First-principles data

With r2SCAN+rVV10, we obtain for a slab model of the monoclinic HfO2 (-101) surface (P21/c, free-standing, 8 cation layers) (uncapped, biaxial strain: -1.5%) (remark: the same calculation in HSE06 missed its lab check; the k-mesh can miss a band edge) an ionisation energy from the bulk band edge (mean of both faces) of 6.88 eV.
With HSE06 on r2SCAN+rVV10 geometries, we obtain for a free-standing (100) slab of nonpolar orthorhombic (Pbcn) ZrO2 with 4 cation layers (hkl relative to a 5.0 Å × 5.6 Å × 5.2 Å cell, unpassivated) (remark: not checked against measurements; the Pbcn crystal isn't quite a minimum; the film left that phase as it relaxed, and what it became depends on the search; the k-mesh can miss a band edge) an average ionization potential of the two surfaces of 8.40 eV, an electron affinity E_vac − EC (avg. of both sides) of 3.33 eV and a calculated E_gap (counting any surface states) of 5.1 eV.
Calculations on a slab model of the monoclinic Hf0.5Zr0.5O2 (100) surface (P21/c, free-standing, 6 cation layers) (alternate-plane Hf/Zr ordering, ε_biaxial = +3%, bare surfaces) with one-shot HSE06 on r2SCAN+rVV10 orbitals and geometries (remark: not checked against measurements; the k-mesh can miss a band edge) yield an average ionization potential of the two surfaces of 8.31 eV, an electron affinity E_vac − EC (avg. of both sides) of 3.24 eV and a calculated E_gap (counting any surface states) of 5.1 eV.